Computed values

Ti2RuCu [Fm-3m, #225]
functional: DFT-LDA
mean density of states in a window of roughly ±0.2 eV centred on EF: 0.792 states/eV per atom
mean carrier speed at the Fermi energy: 3.259 10⁵ m/s